| Formula | Space group | Case | Theory | Remark | Surface energy γ [J/m2] |
|---|---|---|---|---|---|
| Cr$_3$B$_2$ (101) surface | P4/mbm, tetragonal | 7.6 Å thin film | HSE06 | doubtful: it includes the strain energy of another functional's geometry | 4.04 |
| W$_6$Mo (001) surface | Fmmm, orthorhombic | 15.6 Å thin film | AM05 | doubtful: it includes the strain energy of another functional's geometry | 3.75 |